Simulation summary

bare Ru(0001), reaction Hf(NMe2)4 → C8H23HfN4* + H* (by C-H scission; Hf(NMe2)4 = tetrakis(dimethylamido)hafnium) at a full inhibitor layer of 3-hexyne (bound by hexyne → C6H9* + ½ H2; 3.2 per nm²), less one molecule per cell,, 1.57 nm² cell by optB88-vdW//r2SCAN+rVV10 (remark: not checked against measurements) => TS energy relative to separated reactants 0.26 eV, ΔE‡ (from the adsorbed state) 1.11 eV, shift of the transition-state energy by the inhibitor, inhibited less uninhibited surface, each at its best site 2.99 eV, reaction energy with the products still adsorbed, referenced to the separated reactants -0.16 eV
reaction Ir(MeCp)(chd)* → Ir(cyclo[CH2CHCHCHCHCH])(MeCp)* + H* on Ir(111) precovered with 7.4 O per nm², 1.61 nm² cell, chd: 1,3-cyclohexadiene by harmonic transition-state theory on RPBE//rev-vdW-DF2 (remark: any barrier to entering the layer is left out; may be too fast, as any rise to the separated fragments isn't counted) => log10 of the reactive sticking coefficient at 300 °C, neglecting site blocking by the layer -10.5
hydroxylated monoclinic HfO2(-111), with 2.3 terminal OH and 2.3 bridging OH per nm², band of the rock of CH2 bonded to C and S (mixed with the rock of CH3 bonded to C; one mode per cell) at the reacting site after the step OH* + EtSH → SEt* + H2O, 1.3 nm² cell by DFT-PBEsol (remark: not checked against measurements; the product may have lower forms; rough, from few k-points) => integrated IR absorption intensity per cell, summed over both in-plane polarisations 6.7 km/mol
wurtzite gallium nitride (P63mc), As_Ga center, N_defect = 1e20 cm^-3, charge state +2, free-carrier scattering omitted by HSE06 (partly with r2SCAN force constants) + T-matrix and Boltzmann transport (remark: the same calculation in r2SCAN missed its lab check on dopants that give free carriers; the defect's scattering is probably a little low) => average rate of phonon scattering by defects at 1 THz from bond-stiffness changes alone 0.0067 ns⁻¹, average rate of phonon scattering by defects at 1.5 THz from bond-stiffness changes alone 0.040 ns⁻¹, average rate of phonon scattering by defects at 2 THz from bond-stiffness changes alone 0.15 ns⁻¹, average rate of phonon scattering by defects at 3 THz from bond-stiffness changes alone 1.2 ns⁻¹, average rate of phonon scattering by defects at 4 THz from bond-stiffness changes alone 7.0 ns⁻¹, average rate of phonon scattering by defects at 6 THz from bond-stiffness changes alone 39 ns⁻¹
Pca2₁ ZrO2 with 3.12% Sr on cation sites, compensated by vacancies on 1.56% of O sites, -1% biaxially strained (111) film, disorder represented by a single Zr31SrO63 SQS, concerted polarization flip via Pbcm as the oxygens pass between cations from one side of their plane to the other by r2SCAN+rVV10 (remark: this method missed its lab check; real films switch at far lower fields) => theoretical intrinsic coercivity from the steepest slope of the polarization-reversal path, forward 15.1 MV/cm, intrinsic switching field from the maximum slope of the energy path, backward 14.5 MV/cm
Cu(111) with a single adatom, added Cu atom (originally bonded to 3 Cu) carrying 1 Me2amd (Me2amd = N,N'-dimethylacetamidinate), cell area 1.37 nm² by r2SCAN+rVV10 => Bader net atomic charge (NAC) of Cu 0.25 e, combined Bader charge of the ligands -0.49 e, outward relaxation of the Cu atom -0.07 Å, length of the shortest bond between Cu and a surface atom 2.30 Å, number of bonds still linking the Cu atom to the surface 4
TiSi2 (titanium disilicide) (Fddd), Ag_Ti center, a < b < c by PBEsol + defect scattering theory (remark: not checked against measurements) => isotropic average of the dilute-limit defect resistivity per at.% 41.7 μΩ cm per at.%
amorphous InGaZnO4 with 6.9 OH groups/nm², Cl atom (bonded to Al, and to Zn of the surface; accepting an H bond from O) of intact adsorbed AlMe2Cl, at a coverage of 0.86/nm² by r2SCAN ΔSCF on r2SCAN+rVV10 geometries (remark: not checked against measurements; one small patch, and a learned potential made the glass; the surface is metastable, as it has a lower form; a bond of the surface opens) => core-level Cl 2p3/2 binding-energy shift (relative to Cl bonded to Al in gaseous AlMe2Cl) -1.26 eV, initial-state part of the Cl 2p3/2 shift (relative to Cl bonded to Al in gaseous AlMe2Cl) 0.17 eV, final-state (screening) part of the Cl 2p3/2 shift (relative to Cl bonded to Al in gaseous AlMe2Cl) -1.43 eV
the gas-phase dissociative ionization e⁻ + SiHMeCl2 → SiHMeCl + Cl⁺ + 2 e⁻ by r2SCAN-D4//ωB97X-D3(BJ) (remark: not checked against measurements) => thermochemical threshold at 0 K 17.76 eV
GaPtLa (Pnma), r2SCAN-relaxed structure, b < a < c by HSE06 + Boltzmann transport with a constant relaxation time (remark: the same calculation in r2SCAN missed its lab check on Hall coefficients for a constant mean free path; the mean Hall coefficient's sign depends on the scattering that is assumed) => ordinary R_H at 295 K (H ∥ a, low-field limit, negative if electron-like) 4.41 ×10⁻¹⁰ m³/C, low-field Hall coefficient R_0 for H ∥ b at T = 295 K -3.86 ×10⁻¹⁰ m³/C, low-field ordinary Hall coefficient R_H at 295 K for B ∥ c 3.33 ×10⁻¹⁰ m³/C, ordinary Hall effect (OHE) coefficient averaged over orientations at 295 K (weak field, negative for electrons) 1.29 ×10⁻¹⁰ m³/C
aqueous conversion of [CrO(O2)2(OH)]⁻ (roughly pentagonal pyramidal, singlet, ligand bound by 4 O) to [CrO2(HO2)(O2)]⁻ (trigonal bipyramidal, singlet, ligand bound by 3 O, protonated at O), balanced by liquid water; ligand, in any protonation state: peroxide by LC-ωPBE-D3(BJ)/SMD//B3LYP-D4 with no outer waters (remark: not checked against measurements) => ΔG°(25 °C) 6.1 kJ mol⁻¹
ZrSiO4 (I41/amd), Nb on Si's site by DFT-r2SCAN (remark: the spin is unsure) => N_unpaired (q = +1) 0.0, N_unpaired (q = 0) 1, N_unpaired (q = -1) 2, m_loc(Nb), q = 0, PAW-sphere projection 0.65 Bohr magnetons, m_loc(Nb), q = -1, PAW-sphere projection 1.23 Bohr magnetons
4H-silicon carbide, La_C center, substitutional site 2b, coordination number 4 with Si ligands, mean bond length at the site 1.88 Å by DFT-HSE06 (remark: a charge may not be stable; a further charge may be stable; not checked against measurements) => most positive thermodynamically stable charge state 5 e
TeS2⁻(g) → TeS(g) + S⁻(g) by ωB97M-V//ωB97X-D3(BJ) (remark: not checked against measurements) => energy of dissociation at 0 K 3.08 eV
diamond (carbon), Cl_C center, charge -1, spin 1, about C2v symmetry, nucleus: C with 4 C at 1.53 to 1.55 Å, 2.33 Å from the atom with the most spin, mean of 2 alike by DD-PBE0 on HSE06 geometries => carbon-13 contact hyperfine coupling 9.31 MHz, dipolar part of the ¹³C hyperfine interaction, (A∥ − A_iso)/2 0.80 MHz, atomic spin population (Voronoi partitioning) 0.017 electrons
amorphous SiO2 with 4.1 OH/nm², gain peak (mostly the Si-O stretch of O bonded to Hf and Si) in the infrared difference spectrum (after less before, reacting groups only, field normal to the surface, 20 cm-1 line width) of the step O-H* + Hf(NEtMe)4 → O-Hf(NEtMe)3* + HNEtMe, simulation cell of 1.5 nm² by r2SCAN+rVV10 (remark: such values missed their lab check in r2SCAN+rVV10; one small patch, and a learned potential made the glass; the product may have lower forms) => harmonic vibrational frequency 1074 cm^-1